With r2SCAN meta-GGA, we obtain for orthorhombic WMo3Cr4 (Pmmm, no. 47) a log moment slope with log volume of 10.3 and a hydrostatic bulk modulus of 245 GPa.

With r2SCAN meta-GGA, we obtain for rhombohedral V3FeRu4 (R-3m, no. 166) a log moment slope with log volume of 2.24 and a hydrostatic bulk modulus of 252 GPa.